Computed values

NbMoS₄ (Cm, #8) was studied in r2SCAN+D3(BJ) (remark: doubtful), where its density of states within about 0.4 eV of the Fermi energy equals 0.409 states/eV per atom. O3-type NaCoO₂ (112̄0) (thickness t = 5.9 Å) was studied in revPBE, where its vacuum work function equals 2.96 eV.